DFT results

Q: What does PBEsol+DMFT at 600 K with a fixed double counting, paramagnetic give for Y2Co3Al (P63/mmc) (double counting: fixed, kelvin: 600)?
A: The energy gap from paramagnetic DMFT is 0.0 eV, the mass enhancement m*/m from DFT+DMFT is 1.7, the DMFT Sommerfeld coefficient C_el/T per formula unit is 34.5 mJ/(mol K²), the largest long-time local moment (z component, paramagnetic DMFT) is 0.5 Bohr magnetons and the maximum root-mean-square z component of the instantaneous local moment in DMFT is 1.53 Bohr magnetons.

Q: What does PBEsol+DMFT at 600 K with a fixed double counting, paramagnetic give for CoNi5Rh (Cm) (double counting: fixed, kelvin: 600)?
A: The energy gap from paramagnetic DMFT is 0.0 eV, the mass enhancement m*/m from DFT+DMFT is 2.1, the DMFT Sommerfeld coefficient C_el/T per formula unit is 95.5 mJ/(mol K²), the largest long-time local moment (z component, paramagnetic DMFT) is 1.1 Bohr magnetons and the maximum root-mean-square z component of the instantaneous local moment in DMFT is 1.73 Bohr magnetons.

Q: What does PBEsol+DMFT at 600 K, paramagnetic give for cubic perovskite SrRhO₃ (double counting: following, kelvin: 600)?
A: The energy gap from paramagnetic DMFT is 0.0 eV, the mass enhancement m*/m from DFT+DMFT is 1.6, the DMFT Sommerfeld coefficient C_el/T per formula unit is 18.3 mJ/(mol K²), the largest long-time local moment (z component, paramagnetic DMFT) is 0.4 Bohr magnetons and the maximum root-mean-square z component of the instantaneous local moment in DMFT is 1.37 Bohr magnetons.

Task: estimate the PBEsol+DMFT at 600 K with a fixed double counting, paramagnetic result for Zr₂Fe₃Al (R-3m) (double counting: fixed, kelvin: 600).
Answer: energy gap from paramagnetic DMFT 0.0 eV, mass enhancement m*/m from DFT+DMFT 2.7, DMFT Sommerfeld coefficient C_el/T per formula unit 116.4 mJ/(mol K²), largest long-time local moment (z component, paramagnetic DMFT) 1.2 Bohr magnetons and maximum root-mean-square z component of the instantaneous local moment in DMFT 2.09 Bohr magnetons

Q: What does PBEsol+DMFT at 600 K with a fixed double counting, paramagnetic give for Cu₂CoMnS₄ (I-42m) (double counting: fixed, kelvin: 600)?
A: The energy gap from paramagnetic DMFT is 0.0 eV, the largest long-time local moment (z component, paramagnetic DMFT) is 4.0 Bohr magnetons and the maximum root-mean-square z component of the instantaneous local moment in DMFT is 4.10 Bohr magnetons.

Q: What does PBEsol+DMFT at 600 K with J = 0.32 eV and a fixed double counting, paramagnetic give for VTeS (C2/m) (j: 0.32, double counting: fixed, kelvin: 600)?
A: The energy gap from paramagnetic DMFT is 0.0 eV, the mass enhancement m*/m from DFT+DMFT is 1.5, the DMFT Sommerfeld coefficient C_el/T per formula unit is 9.8 mJ/(mol K²), the largest long-time local moment (z component, paramagnetic DMFT) is 0.4 Bohr magnetons and the maximum root-mean-square z component of the instantaneous local moment in DMFT is 1.76 Bohr magnetons.

Q: What does PBEsol+DMFT at 600 K with a fixed double counting, paramagnetic give for ZrCrAl (Cmcm) (double counting: fixed, kelvin: 600)?
A: The energy gap from paramagnetic DMFT is 0.0 eV, the mass enhancement m*/m from DFT+DMFT is 2.0, the DMFT Sommerfeld coefficient C_el/T per formula unit is 16.4 mJ/(mol K²), the largest long-time local moment (z component, paramagnetic DMFT) is 1.5 Bohr magnetons and the maximum root-mean-square z component of the instantaneous local moment in DMFT is 2.61 Bohr magnetons.

Task: estimate the PBEsol+DMFT at 600 K, paramagnetic result for FeN (P63mc) (double counting: following, kelvin: 600).
Answer: energy gap from paramagnetic DMFT 1.1 eV, largest long-time local moment (z component, paramagnetic DMFT) 4.3 Bohr magnetons and maximum root-mean-square z component of the instantaneous local moment in DMFT 4.34 Bohr magnetons

Q: What does PBEsol+DMFT at 600 K, paramagnetic give for Cr5Ga (C2/m) (double counting: following, kelvin: 600)?
A: The energy gap from paramagnetic DMFT is 0.0 eV, the mass enhancement m*/m from DFT+DMFT is 1.5, the DMFT Sommerfeld coefficient C_el/T per formula unit is 23.5 mJ/(mol K²), the largest long-time local moment (z component, paramagnetic DMFT) is 0.6 Bohr magnetons and the maximum root-mean-square z component of the instantaneous local moment in DMFT is 2.14 Bohr magnetons.

Q: What does PBEsol+DMFT at 600 K with a fixed double counting, paramagnetic give for KCo4Se4 (Cmmm) (double counting: fixed, kelvin: 600)?
A: The energy gap from paramagnetic DMFT is 0.0 eV, the mass enhancement m*/m from DFT+DMFT is 2.4, the DMFT Sommerfeld coefficient C_el/T per formula unit is 109.8 mJ/(mol K²), the largest long-time local moment (z component, paramagnetic DMFT) is 1.1 Bohr magnetons and the maximum root-mean-square z component of the instantaneous local moment in DMFT is 1.76 Bohr magnetons.

Task: estimate the PBEsol+DMFT at 600 K, paramagnetic result for Ba3MnSe5 (P63/m) (double counting: following, kelvin: 600).
Answer: energy gap from paramagnetic DMFT 0.8 eV, largest long-time local moment (z component, paramagnetic DMFT) 4.8 Bohr magnetons and maximum root-mean-square z component of the instantaneous local moment in DMFT 4.81 Bohr magnetons

Q: What does PBEsol+DMFT at 600 K with a fixed double counting, paramagnetic give for thiospinel CuFeCr₄S₈ (double counting: fixed, kelvin: 600)?
A: The energy gap from paramagnetic DMFT is 0.0 eV, the largest long-time local moment (z component, paramagnetic DMFT) is 3.2 Bohr magnetons and the maximum root-mean-square z component of the instantaneous local moment in DMFT is 3.29 Bohr magnetons.

Q: What does PBEsol+DMFT at 600 K, paramagnetic give for CuMn₂F₆ (Cmmm) (double counting: following, kelvin: 600)?
A: The energy gap from paramagnetic DMFT is 5.2 eV, the largest long-time local moment (z component, paramagnetic DMFT) is 4.9 Bohr magnetons and the maximum root-mean-square z component of the instantaneous local moment in DMFT is 4.91 Bohr magnetons.

Q: What does PBEsol+DMFT at 600 K with U = 6.8 eV, paramagnetic give for Y₂FeMoO₇ (Imma) (u: 6.8, double counting: following, kelvin: 600)?
A: The energy gap from paramagnetic DMFT is 0.0 eV, the largest long-time local moment (z component, paramagnetic DMFT) is 4.5 Bohr magnetons and the maximum root-mean-square z component of the instantaneous local moment in DMFT is 4.59 Bohr magnetons.

Task: estimate the PBEsol+DMFT at 1200 K with a fixed double counting, paramagnetic result for YMnCo4 (F-43m) (double counting: fixed, kelvin: 1200).
Answer: energy gap from paramagnetic DMFT 0.0 eV, largest long-time local moment (z component, paramagnetic DMFT) 3.7 Bohr magnetons and maximum root-mean-square z component of the instantaneous local moment in DMFT 3.84 Bohr magnetons

Q: What does PBEsol+DMFT at 600 K, paramagnetic give for rhombohedral TiF₃ (double counting: following, kelvin: 600)?
A: The energy gap from paramagnetic DMFT is 2.6 eV, the largest long-time local moment (z component, paramagnetic DMFT) is 1.0 Bohr magnetons and the maximum root-mean-square z component of the instantaneous local moment in DMFT is 1.20 Bohr magnetons.

Q: What does PBEsol+DMFT at 600 K with a fixed double counting, paramagnetic give for HfTiCr₂Ge₂ (P-62m) (double counting: fixed, kelvin: 600)?
A: The energy gap from paramagnetic DMFT is 0.0 eV, the mass enhancement m*/m from DFT+DMFT is 3.1, the DMFT Sommerfeld coefficient C_el/T per formula unit is 92.2 mJ/(mol K²), the long-time local moment from DMFT is 1.8 Bohr magnetons and the instantaneous local moment from dynamical mean-field theory is 2.69 Bohr magnetons.

Q: What does PBEsol+DMFT at 600 K with a fixed double counting, paramagnetic give for δ-Ni₅Ga₃?
A: The energy gap from paramagnetic DMFT is 0.0 eV, the mass enhancement m*/m from DFT+DMFT is 1.4, the DMFT Sommerfeld coefficient C_el/T per formula unit is 12.8 mJ/(mol K²), the maximum root-mean-square z component of the instantaneous local moment in DMFT is 1.00 Bohr magnetons and the largest long-time local moment (z component, paramagnetic DMFT) is 0.1 Bohr magnetons.

Q: What does PBEsol+DMFT at 600 K, paramagnetic give for KFeO₂ (I-42d) (double counting: following, kelvin: 600)?
A: The energy gap from paramagnetic DMFT is 3.9 eV, the largest long-time local moment (z component, paramagnetic DMFT) is 4.6 Bohr magnetons and the maximum root-mean-square z component of the instantaneous local moment in DMFT is 4.68 Bohr magnetons.

Task: estimate the PBEsol+DMFT at 600 K with a fixed double counting, paramagnetic result for Y2Co9Ni6Cu2 (R-3m) (double counting: fixed, kelvin: 600).
Answer: energy gap from paramagnetic DMFT 0.0 eV, mass enhancement m*/m from DFT+DMFT 2.1, DMFT Sommerfeld coefficient C_el/T per formula unit 311.8 mJ/(mol K²), largest long-time local moment (z component, paramagnetic DMFT) 0.8 Bohr magnetons and maximum root-mean-square z component of the instantaneous local moment in DMFT 1.60 Bohr magnetons

Q: What does PBEsol+DMFT at 600 K, paramagnetic give for BeCoO₃ (R3m) (double counting: following, kelvin: 600)?
A: The energy gap from paramagnetic DMFT is 0.0 eV, the mass enhancement m*/m from DFT+DMFT is 1.5, the DMFT Sommerfeld coefficient C_el/T per formula unit is 19.8 mJ/(mol K²), the largest long-time local moment (z component, paramagnetic DMFT) is 0.5 Bohr magnetons and the maximum root-mean-square z component of the instantaneous local moment in DMFT is 1.48 Bohr magnetons.

Task: estimate the PBEsol+DMFT at 600 K, paramagnetic result for CrRh (P6₃/mmc) (kelvin: 600).
Answer: energy gap from paramagnetic DMFT 0.0 eV

Task: estimate the PBEsol+DMFT at 600 K with a fixed double counting, paramagnetic result for FePd₂Te₂ (Ibam) (double counting: fixed, kelvin: 600).
Answer: energy gap from paramagnetic DMFT 0.0 eV, largest long-time local moment (z component, paramagnetic DMFT) 2.2 Bohr magnetons and maximum root-mean-square z component of the instantaneous local moment in DMFT 2.58 Bohr magnetons

Q: What does PBEsol+DMFT at 600 K with a fixed double counting, paramagnetic give for V₂Mn₄AlSi (P4/mmm) (double counting: fixed, kelvin: 600)?
A: The energy gap from paramagnetic DMFT is 0.0 eV, the mass enhancement m*/m from DFT+DMFT is 2.2, the DMFT Sommerfeld coefficient C_el/T per formula unit is 49.9 mJ/(mol K²), the largest long-time local moment (z component, paramagnetic DMFT) is 1.1 Bohr magnetons and the maximum root-mean-square z component of the instantaneous local moment in DMFT is 2.28 Bohr magnetons.

Q: What does PBEsol+DMFT at 600 K with a fixed double counting, paramagnetic give for Nb₂MnCo₂Ga (R-3m) (double counting: fixed, kelvin: 600)?
A: The energy gap from paramagnetic DMFT is 0.0 eV, the mass enhancement m*/m from DFT+DMFT is 1.8, the DMFT Sommerfeld coefficient C_el/T per formula unit is 38.3 mJ/(mol K²), the largest long-time local moment (z component, paramagnetic DMFT) is 1.3 Bohr magnetons and the maximum root-mean-square z component of the instantaneous local moment in DMFT is 2.41 Bohr magnetons.

Task: estimate the PBEsol+DMFT at 600 K with a fixed double counting, paramagnetic result for Gd2Co7-type La₂Ni₇ (double counting: fixed, kelvin: 600).
Answer: energy gap from paramagnetic DMFT 0.0 eV, mass enhancement m*/m from DFT+DMFT 1.7, DMFT Sommerfeld coefficient C_el/T per formula unit 58.9 mJ/(mol K²), largest long-time local moment (z component, paramagnetic DMFT) 0.2 Bohr magnetons and maximum root-mean-square z component of the instantaneous local moment in DMFT 1.03 Bohr magnetons

Q: What does PBEsol+DMFT at 600 K with a fixed double counting, paramagnetic give for Co2Be (I4/mcm) (double counting: fixed, kelvin: 600)?
A: The energy gap from paramagnetic DMFT is 0.0 eV, the mass enhancement m*/m from DFT+DMFT is 2.0, the DMFT Sommerfeld coefficient C_el/T per formula unit is 54.1 mJ/(mol K²), the largest long-time local moment (z component, paramagnetic DMFT) is 0.6 Bohr magnetons and the maximum root-mean-square z component of the instantaneous local moment in DMFT is 1.50 Bohr magnetons.

Q: What does PBEsol+DMFT at 600 K, paramagnetic give for Ba₂Mn₂CuAlP₄ (P-4m2) (double counting: following, kelvin: 600)?
A: The energy gap from paramagnetic DMFT is 0.0 eV, the largest long-time local moment (z component, paramagnetic DMFT) is 4.3 Bohr magnetons and the maximum root-mean-square z component of the instantaneous local moment in DMFT is 4.39 Bohr magnetons.

Q: What does PBEsol+DMFT at 1200 K with a fixed double counting, paramagnetic give for CaCu5-type YCo₅ (double counting: fixed, kelvin: 1200)?
A: The energy gap from paramagnetic DMFT is 0.0 eV, the mass enhancement m*/m from DFT+DMFT is 2.04, the DMFT Sommerfeld coefficient C_el/T per formula unit is 79.9 mJ/(mol K²), the largest long-time local moment (z component, paramagnetic DMFT) is 0.97 Bohr magnetons and the maximum root-mean-square z component of the instantaneous local moment in DMFT is 1.61 Bohr magnetons.

Q: What does PBEsol+DMFT at 1200 K with a fixed double counting, paramagnetic give for FeCoRuGe (F-43m) (double counting: fixed, kelvin: 1200)?
A: The energy gap from paramagnetic DMFT is 0.0 eV, the largest long-time local moment (z component, paramagnetic DMFT) is 2.6 Bohr magnetons and the maximum root-mean-square z component of the instantaneous local moment in DMFT is 2.83 Bohr magnetons.

Task: estimate the PBEsol+DMFT at 600 K with a fixed double counting, paramagnetic result for SrFeSi (P4/nmm) (double counting: fixed, kelvin: 600).
Answer: energy gap from paramagnetic DMFT 0.0 eV, mass enhancement m*/m from DFT+DMFT 1.9, DMFT Sommerfeld coefficient C_el/T per formula unit 11.2 mJ/(mol K²), largest long-time local moment (z component, paramagnetic DMFT) 1.0 Bohr magnetons and maximum root-mean-square z component of the instantaneous local moment in DMFT 2.01 Bohr magnetons

Q: What does PBEsol+DMFT at 600 K with a fixed double counting, paramagnetic give for NiZr4S8 (P21/m)?
A: The energy gap from paramagnetic DMFT is 0.4 eV, the maximum root-mean-square z component of the instantaneous local moment in DMFT is 1.02 Bohr magnetons and the largest long-time local moment (z component, paramagnetic DMFT) is 0.0 Bohr magnetons.